* SrPd2In (P63/mmc), neutral Sr vacancy, 32-atom cell: PBEsol DOS near EF (about ±0.4 eV) 0.438 states/eV per atom
* CaGa2Ni2 (I4/mmm, no. 139), Vac_{Ca}[0] defect, 25-atom supercell: PBEsol DOS near EF (about ±0.4 eV) 0.601 states/eV per atom
* WZnAl2 (I-4m2), Ta substituting for W, 1 in 9: r2SCAN DOS near EF (about ±0.4 eV) 0.203 states/eV per atom
* Ba2FeHfO6 (Fm-3m, no. 225), Vac_{O}[0] defect, 30-atom supercell: HSE06 DOS near EF (about ±0.4 eV) 0.094 states/eV per atom, spin polarisation of the electronic states near the Fermi level 98.59 %, total spin magnetic moment of the cell 14 μ_B, maximum local spin moment 4.065 μ_B
* AuCuRh2Sc4 (R-3m, no. 166): HSE06 DOS near EF (about ±0.4 eV) 0.457 states/eV per atom
* CaPd12 (P6/mmm, no. 191): PBEsol DOS near EF (about ±0.4 eV) 1.393 states/eV per atom
* La4SbSi2 (I-42d, no. 122): mBEEF DOS near EF (about ±0.4 eV) 0.717 states/eV per atom
* Ge5Sn (P21/m, no. 11): r2SCAN DOS near EF (about ±0.4 eV) 0.043 states/eV per atom
* Au5BiCu (P4/mmm, no. 123), Ge_{Bi} defect, 1 out of 4: AM05 DOS near EF (about ±0.4 eV) 0.344 states/eV per atom
* Ca2Ge3Pt (P6/mmm, no. 191): HSE06 DOS near EF (about ±0.4 eV) 0.201 states/eV per atom
* Ru2Ti3 (P4/mmm, no. 123), Vac_{Ti}[0] defect (site 4 of 4), 40-atom supercell: r2SCAN DOS near EF (about ±0.4 eV) 0.506 states/eV per atom
* Al2Au2SrY (Pmn21, no. 31): PBEsol DOS near EF (about ±0.4 eV) 0.571 states/eV per atom, ΔH_mix relative to SrAuAl (Pnma) and YAuAl (Pnma) 38.64 meV per atom
* CdSb5Si2Ti4 (Cm, no. 8), distant dopant pair: PBEsol DOS near EF (about ±0.4 eV) 0.580 states/eV per atom
* Ga2La2NiPd3 (P3m1, no. 156): r2SCAN DOS near EF (about ±0.4 eV) 0.571 states/eV per atom
* Au2Cu3InSn6 (P-3m1, no. 164), Cu_{Sn}[0] defect (site 1 of 3), 36-atom supercell: PBEsol DOS near EF (about ±0.4 eV) 0.383 states/eV per atom
* Co4Fe4Ni5 (I4/m, no. 87), Vac_{Fe}[0] defect, 26-atom supercell: HSE06 DOS near EF (about ±0.4 eV) 0.265 states/eV per atom, spin polarisation of the electronic states near the Fermi level -18.20 %, total spin magnetic moment of the cell 44.88 μ_B, maximum local spin moment 3.390 μ_B
* MoNbRhTa (F-43m, no. 216), Ag_{Rh} defect, 1 out of 8: r2SCAN DOS near EF (about ±0.4 eV) 0.816 states/eV per atom
* La2Pd5Ge2 (P4/mmm), neutral La vacancy (12-fold site), 36-atom cell: rev-vdW-DF2 DOS near EF (about ±0.4 eV) 0.539 states/eV per atom
* MgCu4Bi (F-43m), Sn substituting for Bi, 25% Sn: BEEF-vdW DOS near EF (about ±0.4 eV) 0.311 states/eV per atom
* Sc2FeS4 (I41/amd), neutral Li interstitial, 28-atom cell: r2SCAN DOS near EF (about ±0.4 eV) 0.206 states/eV per atom, spin polarisation of the electronic states near the Fermi level -95.60 %, total spin magnetic moment of the cell 15 μ_B, maximum local spin moment 3.353 μ_B
* Co2CuNi2 (P-3m1, no. 164): HSE06 DOS near EF (about ±0.4 eV) 0.281 states/eV per atom, spin polarisation of the electronic states near the Fermi level -24.51 %, maximum local spin moment 2.206 μ_B
* BaGe2IrRu (I-4m2, no. 119), Vac_{Ru}[0] defect, 25-atom supercell: v2-sregTM DOS near EF (about ±0.4 eV) 0.440 states/eV per atom
* SrCuO2 (Cmcm), Pd substituting for Cu, 1 in 8: AM05 DOS near EF (about ±0.4 eV) 0.198 states/eV per atom
* BaGa (I4/mmm): optPBE-vdW (remark: doubtful: the cells may differ in a second way, such as a distortion that only some of them made, so their differences needn't come from the stated change) DOS near EF (about ±0.4 eV) 0.762 states/eV per atom
* Al5As3GaN3 (P1, no. 1), Vac_{N}[0] defect (site 1 of 3), 24-atom supercell: HSE06 DOS near EF (about ±0.4 eV) 0.081 states/eV per atom
* CN2NbTa2 (P3m1, no. 156), B_{N} defect (next to 6 Ta), 1 out of 8: HSE06 DOS near EF (about ±0.4 eV) 0.406 states/eV per atom
* Co3Si2Zr (P6/mmm, no. 191), Ga_{Si} defect, 1 out of 12: vdW-DF2 DOS near EF (about ±0.4 eV) 0.681 states/eV per atom
* Hf5N2Zr3 (C2/c, no. 15): HSE06 DOS near EF (about ±0.4 eV) 0.681 states/eV per atom
* AlAs6In5 (P-1, no. 2), In_{Al}[0] defect, 48-atom supercell: OFR2 DOS near EF (about ±0.4 eV) 0.489 states/eV per atom
* CoCrO4 (C2/c, no. 15), vanadium replacing Cr, 1 out of 6: PBEsol (remark: doubtful: the cell isn't fully relaxed) DOS near EF (about ±0.4 eV) 0.478 states/eV per atom, spin polarisation of the electronic states near the Fermi level 17.99 %, total spin magnetic moment of the cell 2.58 μ_B, maximum local spin moment 0.438 μ_B
* CuRhZn6 (Pmm2, no. 25): HSE06 DOS near EF (about ±0.4 eV) 0.239 states/eV per atom
* AgAl6Ca (P4/mmm, no. 123): r2SCAN-L DOS near EF (about ±0.4 eV) 0.249 states/eV per atom